rhombohedral InGaAl3N5 [R3m, #160], +1.5% (0001) biaxial strain by r2SCAN -> strain normal to the (0001) plane -0.611 %
trigonal Zr2S3Te [P3m1, #156], -1% (0001) biaxial strain by r2SCAN+rVV10 -> strain normal to the (0001) plane 0.504 %
rhombohedral Ga2Al3P3As2 [R3m, #160], -1% (0001) biaxial strain by r2SCAN -> strain normal to the (0001) plane 0.478 %
C40 CrSi2, -1% (0001) biaxial strain by r2SCAN -> strain normal to the (0001) plane 0.502 %
rhombohedral GaAlN2 [R3m, #160], +1% (0001) biaxial strain by r2SCAN -> strain normal to the (0001) plane -0.380 %
HfPtS4 [P-3m1], +1% biaxial strain in the (0001) plane by HSE06+D3 -> strain normal to the (0001) plane -0.793 %
rhombohedral GaN [R3m, #160], -1.6% (0001) biaxial strain by r2SCAN -> strain normal to the (0001) plane 0.728 %
hexagonal Rb2Ga2SiGe [P-6m2, #187], +2% (0001) biaxial strain by HSE06 -> strain normal to the (0001) plane -0.367 %
rhombohedral MgCd2Hg2Te5 [R3m, #160], -1% (0001) biaxial strain by r2SCAN -> strain normal to the (0001) plane 0.813 %
HfSe2 [R-3m], +1.5% biaxial strain in the (0001) plane by HSE06+D3 -> strain normal to the (0001) plane -0.671 %
TeO3 [R-3c], +1.2% biaxial strain in the (0001) plane by r2SCAN -> strain normal to the (0001) plane -0.722 %
NiAs-type MgTe [P63/mmc], +1% biaxial strain in the (0001) plane by r2SCAN -> strain normal to the (0001) plane -0.516 %
trigonal Si5C [P3m1, #156], -1.6% (0001) biaxial strain by r2SCAN -> strain normal to the (0001) plane 0.704 %
trigonal MgSc2GeO6 [P-3m1, #164], -1.6% (0001) biaxial strain by r2SCAN -> strain normal to the (0001) plane 3.117 %
Sr3TiAl2O9 [P-3m1], +0.5% biaxial strain in the (0001) plane by r2SCAN -> strain normal to the (0001) plane -0.310 %
trigonal Hf3PtS3Se5 [P3m1, #156], -1% (0001) biaxial strain by r2SCAN+rVV10 -> strain normal to the (0001) plane 0.658 %
BaSrAg2P2 [P-3m1], -1.2% biaxial strain in the (0001) plane by r2SCAN -> strain normal to the (0001) plane 0.867 %
rhombohedral NaH3N3C3O3Cl [R3m, #160], -1.5% (0001) biaxial strain by r2SCAN -> strain normal to the (0001) plane 1.643 %
trigonal Na2LiRhH6 [P-3m1, #164], -1.6% (0001) biaxial strain by HSE06 -> strain normal to the (0001) plane -0.069 %
trigonal SnSe [P3m1, #156], -2.4% (0001) biaxial strain by r2SCAN+rVV10 -> strain normal to the (0001) plane 3.149 %
ScAl5N6 [P3m1], -1.5% biaxial strain in the (0001) plane by r2SCAN -> strain normal to the (0001) plane 0.936 %
trigonal B3P2Sb [P3m1, #156], -0.5% (0001) biaxial strain by r2SCAN -> strain normal to the (0001) plane 0.109 %
trigonal AsSeCl [P3m1, #156], -1.5% (0001) biaxial strain by HSE06+D3 -> strain normal to the (0001) plane 1.139 %
ilmenite-type ZnTiO3, -1.2% (0001) biaxial strain by r2SCAN -> strain normal to the (0001) plane 1.035 %
hexagonal NaAgLiSb [P63mc, #186], +1% (0001) biaxial strain by r2SCAN -> strain normal to the (0001) plane -0.260 %
NaLi2BiI6 [R3], +3% biaxial strain in the (0001) plane by r2SCAN -> strain normal to the (0001) plane -2.312 %
trigonal ZrNb2ReS8 [P3m1, #156], -0.8% (0001) biaxial strain by rVV10 -> strain normal to the (0001) plane 0.254 %
In5Al2P4As3 [R3m], +0.8% biaxial strain in the (0001) plane by HSE06 -> strain normal to the (0001) plane -0.434 %
β-As2Te3, +0.8% (0001) biaxial strain by r2SCAN+D3(BJ) -> strain normal to the (0001) plane -0.996 %
rhombohedral Ba4As2HBr [R-3m, #166], +3% (0001) biaxial strain by r2SCAN -> strain normal to the (0001) plane -5.861 %
Ga2AlNP2 [P3m1], +3% biaxial strain in the (0001) plane by r2SCAN -> strain normal to the (0001) plane -1.298 %
trigonal HfMoSi2C4 [P3m1, #156], -1% (0001) biaxial strain by r2SCAN -> strain normal to the (0001) plane 0.548 %